- orthorhombic C6H11AuCl2S3 (P212121), +1% [001] uniaxial strain: r2SCAN+D3(BJ)-ATM conduction-band effective mass 2.41 m_e
- monoclinic C22Br14 (C2/m): r2SCAN+D3(BJ) conduction-band effective mass 1.20 m_e
- rhombohedral In3Al4P4As3 (R3m), under 4.5 GPa: r²SCAN conduction-band effective mass 0.35 m_e
- Lu2AlNbO7 (Cm), -0.8% biaxial strain in the (001) plane: LAK (remark: doubtful) conduction-band effective mass 2.82 m_e
- tetragonal CuAlTe2 (copper aluminum telluride) (I-42d): PBEsol+D3 conduction-band effective mass 0.10 m_e
- monoclinic C6HF5O (Cc), -1% [100] uniaxial strain: HSE06+D3(BJ) conduction-band effective mass 0.64 m_e
- rhombohedral YbOCl (ytterbium oxychloride) (R-3m), -2% [11-20] uniaxial strain: rev-vdW-DF2 conduction-band effective mass 1.25 m_e
- Kr (P63/mmc): r2SCAN+rVV10 conduction-band effective mass 0.45 m_e; vs experiment: Kr (solid, Fm-3m): electron mass = 0.5 m_e (from Wannier series of methyl iodide impurity, impurity absorption spectra)